When water attack on cluster-modeled SiO2 (Si(OH)2F-OSiH3) with Si-O bond rupture in aqueous solution (6 further explicit waters, in pure water, associative path) is calculated with LC-ωPBE-D3(BJ)/SMD//B3LYP-D4 (remark: this method missed its lab check; the change with temperature is unreliable), the log10 of the Eyring rate constant per bond (s⁻¹) in pure water at 80 °C is 4.2 and the log10 of the Eyring rate constant per bond (s⁻¹) in pure water at 160 °C is 3.9.
When the aqueous reaction in which H2O2 oxidizes the germanium cluster model GeH(GeH3)(OH)-H at its Ge–H bond (3 further explicit waters, etchant at 1 mol/L, multistep oxidation) is calculated with ωB97M-V/C-PCM//B3LYP-D4 (remark: this method missed its lab check; the change with temperature is unreliable; ωB97M-V's barriers for Ge and SiGe are far above those from measured etch rates), the base-10 logarithm of the per-bond Eyring rate in s⁻¹ at 80 °C and an etchant concentration of 1 mol L⁻¹ is -12.3.
We ran PBE0-D3(BJ)/SMD//B3LYP-D4 on the Si–Si bond-breaking reaction between HF2⁻ and Si(OH)3-Si(SiH3)(GeH3)2, a cluster model for SiGe, in water (3 further explicit waters, etchant at 1 mol/L, associative path) (remark: this method missed its lab check; the change with temperature is unreliable) and found that its base-10 logarithm of the per-bond Eyring rate in s⁻¹ at 80 °C and an etchant concentration of 1 mol L⁻¹ is 2.8.
When aqueous Ga-O scission with F⁻ as the etching species (Ga(OH)2(H2O)-OGa(OH)2(H2O) cluster for Ga2O3) (3 further explicit waters, etchant at 1 mol/L, a path on which the metal first binds the new group) is calculated with LC-ωPBE-D3(BJ)/SMD//B3LYP-D4 (remark: this method missed its lab check; the change with temperature is unreliable; the metal has fewer neighbors than in many solids, so may react far more easily than its film; the metal may hold too few waters; ωB97M-V's barriers on metals are below measured ones; forms with a further bridge, which can be much lower, were left out), the base-10 logarithm of the per-bond Eyring rate in s⁻¹ at 80 °C and an etchant concentration of 1 mol L⁻¹ is 5.8.
We ran r²SCAN-D4/SMD//B3LYP-D4 on the cleavage of the Si–O bond by aqueous OH⁻ in the SiF3-OSi(OH)3 cluster model of SiO2 (1 further explicit water, etchant at 1 mol/L, associative path) (remark: this method missed its lab check; the change with temperature is unreliable; with so few waters the barrier may be far off) and found that its base-10 logarithm of the per-bond Eyring rate in s⁻¹ at 80 °C and an etchant concentration of 1 mol L⁻¹ is 0.6.
When the aqueous oxidation of the Si-Sb bond of SiF3-SbH2 (a cluster model of antimony-doped silicon) by HO2⁻ (3 further explicit waters, etchant at 1 mol/L, multistep oxidation) is calculated with ωB97M-V/C-PCM//B3LYP-D4 (remark: this method missed its lab check; the change with temperature is unreliable), the base-10 logarithm of the per-bond Eyring rate in s⁻¹ at 80 °C and an etchant concentration of 1 mol L⁻¹ is 8.3.
When In–O bond scission in InF2(H2O)-OIn(OH)2(H2O), a molecular model of In2O3, via acidic hydrolysis with H3O⁺ in water (3 further explicit waters, etchant at 1 mol/L, hydrolysis) is calculated with ωB97M-V/C-PCM//B3LYP-D4 (remark: this method missed its lab check; the change with temperature is unreliable; the metal has fewer neighbors than in many solids, so may react far more easily than its film; the metal may hold too few waters; ωB97M-V's barriers on metals are below measured ones; forms with a further bridge, which can be much lower, were left out), the base-10 logarithm of the per-bond Eyring rate in s⁻¹ at 80 °C and an etchant concentration of 1 mol L⁻¹ is 4.9 and the base-10 logarithm of the per-bond Eyring rate in s⁻¹ at 160 °C and an etchant concentration of 1 mol L⁻¹ is 6.2.
When the oxidation of the Ge–Si bond in the SiGe cluster model GeH2(SiH3)-SiH3 by H2O2 in aqueous solution (2 further explicit waters, etchant at 1 mol/L, multistep oxidation) is calculated with ωB97M-V/C-PCM//B3LYP-D4 (remark: this method missed its lab check; the change with temperature is unreliable; ωB97M-V's barriers for Ge and SiGe are far above those from measured etch rates), the base-10 logarithm of the per-bond Eyring rate in s⁻¹ at 80 °C and an etchant concentration of 1 mol L⁻¹ is -10.5.